Crystal  Symmetry  Case  Method  Remark  Result  experiment
L12 TiZn$_3$(111) surface  -  8.9-Å-thick slab  optB86b-vdW  -  workfunction 4.23 eV  -
PtAs2  P-3m1  (11-20) surface, 9.0 Å film  PW91  doubtful: it includes the strain energy of another functional's geometry  surface energy γ 0.74 J m⁻²  -
bixbyite lanthanum oxide  -  neutral O interstitial (O$_{\mathrm{i}}$), 40-atom simulation cell  DFT (r2SCAN)  -  calculated widest band gap in the vicinity of the Fermi level 3.795 eV; calculated ε(lowest unoccupied) − ε(highest occupied) 3.795 eV  La2O3 (C-form, Ia-3): optical gap = 5.6 eV (film, onset of strong absorption, UV absorption edge)
rhombohedral BaIPSr(11$\bar{2}$0) surface  No. 160  4.6-Å-thick slab  DFT-PBEsol  -  electron affinity χ 1.88 eV  -